Calculated properties

Q: What does HSE06 give for a regular Si-O bond near the interface of HfO2/nitrided SiO2 on Si(001) (1.4 Å into the amorphous SiO2 from interface 2, the first interface of SiO2 with HfO2, total charge 0, reaction: among the atoms of Si-O + a free H atom, a step that breaks Hf-O and Hf-O and forms Hf-O, Hf-O, Hf-O and O-H) (remark: one path at one site in one model; may include a change elsewhere in the stack; not checked against measurements)?
A: The energy of the initial state relative to the neutral site alone and a free H atom is 0.02 eV.